Calculated properties

- silver atom replacing aluminum at the Σ3 [1-10](111) symmetric tilt grain boundary in IrAl of CsCl type, one solute atom per 0.62 nm²: DFT (PBEsol) (remark: not checked against measurements) minimum segregation energy over all sites, relative to a substitutional site in bulk IrAl (negative if bound) -0.42 eV